{"compound": "C2NbV2", "space_group": "R-3m", "method": "r²SCAN", "electron occupation of the 4d subshell per niobium atom": 4.0, "electron occupation of the 3d subshell per vanadium atom": 3.8, "E_F-referenced center of mass of the occupied V 3d partial DOS [eV]": -2.56, "electron occupation of the 2p subshell per carbon atom": 3.3, "E_F-referenced center of mass of the occupied C 2p partial DOS [eV]": -4.67}
{"compound": "Ca8Sb5Te", "space_group": "I-4", "method": "r²SCAN+rVV10", "electron occupation of the 5s subshell per antimony atom": 1.8, "E_F-referenced center of mass of the occupied Sb 5s partial DOS [eV]": -8.21, "electron occupation of the 5p subshell per antimony atom": 4.9, "E_F-referenced center of mass of the occupied Sb 5p partial DOS [eV]": -1.26, "electron occupation of the 5s subshell per tellurium atom": 1.9, "E_F-referenced center of mass of the occupied Te 5s partial DOS [eV]": -11.04}
{"compound": "BaHfN4W", "space_group": "P21/m", "method": "r²SCAN", "electron occupation of the 5p subshell per barium atom": 6.0, "mean energy of the filled barium 5p states measured from the valence band edge [eV]": -11.94, "electron occupation of the 5d subshell per hafnium atom": 2.0, "mean energy of the filled hafnium 5d states measured from the valence band edge [eV]": -3.01, "electron occupation of the 5d subshell per tungsten atom": 3.6, "mean energy of the filled tungsten 5d states measured from the valence band edge [eV]": -3.77}
{"compound": "TiCoNiGe", "space_group": "F-43m", "method": "r²SCAN", "electron occupation of the 4s subshell per germanium atom": 1.4, "E_F-referenced center of mass of the occupied Ge 4s partial DOS [eV]": -10.46, "electron occupation of the 4p subshell per germanium atom": 3.3, "E_F-referenced center of mass of the occupied Ge 4p partial DOS [eV]": -4.79}
{"compound": "W4Pt5Cu", "space_group": "P4/mmm", "method": "r²SCAN", "electron occupation of the 5d subshell per tungsten atom": 4.9, "E_F-referenced center of mass of the occupied W 5d partial DOS [eV]": -3.33, "electron occupation of the 5d subshell per platinum atom": 8.8, "E_F-referenced center of mass of the occupied Pt 5d partial DOS [eV]": -4.48, "electron occupation of the 3d subshell per copper atom": 9.7, "E_F-referenced center of mass of the occupied Cu 3d partial DOS [eV]": -2.46}
{"compound": "F4K2O2W", "space_group": "C2/m", "method": "r²SCAN", "electron occupation of the 2p subshell per fluorine atom": 5.6, "mean energy of the filled fluorine 2p states measured from the valence band edge [eV]": -4.21}
{"compound": "Cs2MnO12P4", "space_group": "P21/c", "method": "r²SCAN+U", "electron occupation of the 5p subshell per cesium atom": 6.0, "mean energy of the filled cesium 5p states measured from the valence band edge [eV]": -6.62, "electron occupation of the 3d subshell per manganese atom": 5.1, "mean energy of the filled manganese 3d states measured from the valence band edge [eV]": -1.54, "electron occupation of the 3p subshell per phosphorus atom": 1.1, "mean energy of the filled phosphorus 3p states measured from the valence band edge [eV]": -6.39}
{"compound": "GaNOZn", "space_group": "P3m1", "method": "r²SCAN", "electron occupation of the 3d subshell per zinc atom": 9.9, "mean energy of the filled zinc 3d states measured from the valence band edge [eV]": -5.93, "electron occupation of the 4s subshell per gallium atom": 0.7, "mean energy of the filled gallium 4s states measured from the valence band edge [eV]": -7.85, "electron occupation of the 4p subshell per gallium atom": 0.9, "mean energy of the filled gallium 4p states measured from the valence band edge [eV]": -4.92}
{"compound": "Ir3PtSi4Zr2", "space_group": "P-4m2", "method": "r²SCAN", "electron occupation of the 3p subshell per silicon atom": 2.8, "E_F-referenced center of mass of the occupied Si 3p partial DOS [eV]": -4.71}
{"compound": "Al2C", "space_group": "P63/mmc", "method": "r²SCAN", "electron occupation of the 3p subshell per aluminum atom": 1.7, "electron occupation of the 2p subshell per carbon atom": 3.9, "mean energy of the filled carbon 2p states measured from the valence band edge [eV]": -4.00}
{"compound": "Pd3SnSb", "space_group": "Cm", "method": "r²SCAN", "electron occupation of the 4d subshell per palladium atom": 9.4, "E_F-referenced center of mass of the occupied Pd 4d partial DOS [eV]": -3.30, "electron occupation of the 5s subshell per tin atom": 1.4, "E_F-referenced center of mass of the occupied Sn 5s partial DOS [eV]": -7.99, "electron occupation of the 5p subshell per tin atom": 2.5, "E_F-referenced center of mass of the occupied Sn 5p partial DOS [eV]": -3.84}
{"compound": "BaNb2O11P2", "space_group": "R-3m", "method": "r²SCAN", "electron occupation of the 5p subshell per barium atom": 6.0, "mean energy of the filled barium 5p states measured from the valence band edge [eV]": -10.42, "electron occupation of the 4d subshell per niobium atom": 2.5, "mean energy of the filled niobium 4d states measured from the valence band edge [eV]": -4.17, "electron occupation of the 3p subshell per phosphorus atom": 1.0, "mean energy of the filled phosphorus 3p states measured from the valence band edge [eV]": -4.99}
{"compound": "Co2MnSe6", "space_group": "C2/m", "method": "r²SCAN+rVV10", "electron occupation of the 3d subshell per cobalt atom": 7.7, "E_F-referenced center of mass of the occupied Co 3d partial DOS [eV]": -1.75, "electron occupation of the 3d subshell per manganese atom": 5.4, "E_F-referenced center of mass of the occupied Mn 3d partial DOS [eV]": -3.32, "electron occupation of the 4p subshell per selenium atom": 4.4, "E_F-referenced center of mass of the occupied Se 4p partial DOS [eV]": -3.29}
{"compound": "Ba3CeCr2O9", "space_group": "C2", "method": "r²SCAN+U", "electron occupation of the 3d subshell per chromium atom": 4.0, "mean energy of the filled chromium 3d states measured from the valence band edge [eV]": -2.97, "electron occupation of the 2p subshell per oxygen atom": 5.0, "mean energy of the filled oxygen 2p states measured from the valence band edge [eV]": -2.37}
{"compound": "Sc4Pd2AgGa", "space_group": "R-3m", "method": "r²SCAN", "electron occupation of the 3d subshell per scandium atom": 1.8, "E_F-referenced center of mass of the occupied Sc 3d partial DOS [eV]": -2.09, "electron occupation of the 4d subshell per palladium atom": 9.3, "E_F-referenced center of mass of the occupied Pd 4d partial DOS [eV]": -3.55, "electron occupation of the 4d subshell per silver atom": 9.7, "E_F-referenced center of mass of the occupied Ag 4d partial DOS [eV]": -5.67}
{"compound": "CaGe2NiRu", "space_group": "I-4m2", "method": "r²SCAN", "electron occupation of the 3d subshell per nickel atom": 8.9, "E_F-referenced center of mass of the occupied Ni 3d partial DOS [eV]": -2.20, "electron occupation of the 4d subshell per ruthenium atom": 7.6, "E_F-referenced center of mass of the occupied Ru 4d partial DOS [eV]": -2.58, "electron occupation of the 4s subshell per germanium atom": 1.5, "E_F-referenced center of mass of the occupied Ge 4s partial DOS [eV]": -9.26}
{"compound": "Hg2As2O7", "space_group": "P-1", "method": "r²SCAN", "electron occupation of the 2p subshell per oxygen atom": 5.0, "mean energy of the filled oxygen 2p states measured from the valence band edge [eV]": -3.00}
{"compound": "C12H11BrN2O", "space_group": "P-1", "method": "r²SCAN+rVV10", "electron occupation of the 2p subshell per nitrogen atom": 3.6, "mean energy of the filled nitrogen 2p states measured from the valence band edge [eV]": -4.76, "electron occupation of the 4p subshell per bromine atom": 5.0, "mean energy of the filled bromine 4p states measured from the valence band edge [eV]": -2.42}
{"compound": "Ba2HfS4", "space_group": "I4/mmm", "method": "r²SCAN+rVV10", "electron occupation of the 5p subshell per barium atom": 6.0, "mean energy of the filled barium 5p states measured from the valence band edge [eV]": -12.14, "electron occupation of the 5d subshell per hafnium atom": 2.8, "electron occupation of the 3p subshell per sulfur atom": 5.1, "mean energy of the filled sulfur 3p states measured from the valence band edge [eV]": -1.79}
{"compound": "GaIr3Sc2", "space_group": "P63/mmc", "method": "r²SCAN", "electron occupation of the 4p subshell per gallium atom": 2.4, "E_F-referenced center of mass of the occupied Ga 4p partial DOS [eV]": -4.04}
{"compound": "AsBiO4", "space_group": "Pmn21", "method": "r²SCAN", "electron occupation of the 4p subshell per arsenic atom": 1.2, "mean energy of the filled arsenic 4p states measured from the valence band edge [eV]": -4.91, "electron occupation of the 2p subshell per oxygen atom": 5.0, "mean energy of the filled oxygen 2p states measured from the valence band edge [eV]": -2.78}
{"compound": "Ni2PtSc6", "space_group": "Immm", "method": "r²SCAN", "electron occupation of the 3d subshell per scandium atom": 1.9, "E_F-referenced center of mass of the occupied Sc 3d partial DOS [eV]": -1.55, "electron occupation of the 3d subshell per nickel atom": 8.9, "E_F-referenced center of mass of the occupied Ni 3d partial DOS [eV]": -2.30, "electron occupation of the 5d subshell per platinum atom": 9.0, "E_F-referenced center of mass of the occupied Pt 5d partial DOS [eV]": -3.80}
{"compound": "B4V3", "space_group": "Immm", "method": "r²SCAN", "electron occupation of the 3d subshell per vanadium atom": 3.9, "E_F-referenced center of mass of the occupied V 3d partial DOS [eV]": -2.90, "electron occupation of the 2p subshell per boron atom": 2.6, "E_F-referenced center of mass of the occupied B 2p partial DOS [eV]": -5.42}
{"compound": "Ga4HfV2", "space_group": "I4/mmm", "method": "r²SCAN", "electron occupation of the 4p subshell per gallium atom": 2.3, "E_F-referenced center of mass of the occupied Ga 4p partial DOS [eV]": -3.92}
{"compound": "Bi2O6RhSc", "space_group": "P21/c", "method": "r²SCAN", "electron occupation of the 4d subshell per rhodium atom": 7.3, "mean energy of the filled rhodium 4d states measured from the valence band edge [eV]": -2.40, "electron occupation of the 2p subshell per oxygen atom": 5.0, "mean energy of the filled oxygen 2p states measured from the valence band edge [eV]": -3.86}
{"compound": "Ba4CuMg2Rh", "space_group": "P-6m2", "method": "r²SCAN+rVV10", "electron occupation of the 5p subshell per barium atom": 6.0, "E_F-referenced center of mass of the occupied Ba 5p partial DOS [eV]": -14.44, "electron occupation of the 4d subshell per rhodium atom": 9.1, "E_F-referenced center of mass of the occupied Rh 4d partial DOS [eV]": -1.79, "electron occupation of the 3d subshell per copper atom": 9.9, "E_F-referenced center of mass of the occupied Cu 3d partial DOS [eV]": -3.00}
{"compound": "O8S2Te", "space_group": "C2/m", "method": "r²SCAN+rVV10", "electron occupation of the 2p subshell per oxygen atom": 4.8, "mean energy of the filled oxygen 2p states measured from the valence band edge [eV]": -3.03}
{"compound": "TlNiIO6", "space_group": "P312", "method": "r²SCAN", "electron occupation of the 5p subshell per iodine atom": 1.5, "E_F-referenced center of mass of the occupied I 5p partial DOS [eV]": -7.18, "electron occupation of the 2p subshell per oxygen atom": 4.9, "E_F-referenced center of mass of the occupied O 2p partial DOS [eV]": -3.61}
{"compound": "CaF2SbSr", "space_group": "I4mm", "method": "r²SCAN", "electron occupation of the 5s subshell per antimony atom": 1.8, "E_F-referenced center of mass of the occupied Sb 5s partial DOS [eV]": -8.75, "electron occupation of the 5p subshell per antimony atom": 4.4, "E_F-referenced center of mass of the occupied Sb 5p partial DOS [eV]": -1.81, "electron occupation of the 2p subshell per fluorine atom": 5.8, "E_F-referenced center of mass of the occupied F 2p partial DOS [eV]": -6.80}
{"compound": "CoO5SbSr", "space_group": "C2/c", "method": "r²SCAN+U", "electron occupation of the 3d subshell per cobalt atom": 6.8, "mean energy of the filled cobalt 3d states measured from the valence band edge [eV]": -4.32, "electron occupation of the 5s subshell per antimony atom": 0.7, "mean energy of the filled antimony 5s states measured from the valence band edge [eV]": -8.25, "electron occupation of the 5p subshell per antimony atom": 1.0, "mean energy of the filled antimony 5p states measured from the valence band edge [eV]": -4.85}
{"compound": "BaSbO3", "space_group": "R-3", "method": "r²SCAN", "electron occupation of the 2p subshell per oxygen atom": 5.1, "mean energy of the filled oxygen 2p states measured from the valence band edge [eV]": -3.85}
{"compound": "BrCl5MnRb2", "space_group": "I4mm", "method": "r²SCAN+U+rVV10", "electron occupation of the 3p subshell per chlorine atom": 5.5, "mean energy of the filled chlorine 3p states measured from the valence band edge [eV]": -1.82}